First-principles data

Ir<sub>8</sub>In (space group #139), nickel substitutional on iridium (next to 2 In and 10 Ir), 1 in 24; r2SCAN; a-axis lattice constant: 8.255 Å; cell length c: 3.885 Å; ⟨d⟩ from the doped site to its 12 NNs: 2.747 Å; change in cell volume per atom: -0.690 %
Ti4CoAg (space group P4/mmm), (110) surface, 8.3 Å film; r2SCAN+rVV10; calculated E<sub>gap</sub>: 0.00 eV